compound  space group  method  g(EF) [per eV per atom]
hexagonal Ge1 Nb1 Ni6  P-6m2  r2SCAN  0.35